| Compound | Symmetry | Functional | Enthalpy of formation [eV/atom] |
|---|---|---|---|
| Co6Ga5 | C2/m | r2SCAN | -0.12 |